Simulation summary

We ran r²SCAN ΔSCF on r²SCAN+rVV10 geometries on an N atom (bonded to N) of intact adsorbed N2O on bare m-ZrO2(-111) surface (coverage = 0.75/nm2) (remark: not checked against measurements) and found that its initial-state part of the N 1s shift (relative to N bonded to N in gaseous N2O) is 0.86 eV. We ran r²SCAN ΔSCF on r²SCAN+rVV10 geometries on a surface N atom (bonded to 2 Si, and to O of the adsorbate; 3.4 Å below the adsorbate-free surface's top heavy atom) beside reacted O2 (split into O (on N) and O (on Si)) on amorphous Si2N2O with 1.7 NH2, 3.4 OH and 3.4 NH per nm² (coverage 0.85 per nm²) (remark: its lab check passed, but had no case like this; one small patch, and a learned potential made the glass; the surface is metastable, as it has a lower form; other products may be lower) and found that its initial-state part of the N 1s shift (relative to the substrate's own line) is 2.44 eV.